DFT results

HSE predicts that perovskite IrSrO<sub>3</sub> has a calculated minimum vertical gap between the valence and conduction bands of 0.61 eV.
r2SCAN+U+rVV10 gives InMnIBr<sub>2</sub> [P2<sub>1</sub>/m, #11] a calculated minimum vertical gap between the valence and conduction bands of 2.22 eV and a calculated fundamental gap including spin–orbit effects of 1.82 eV.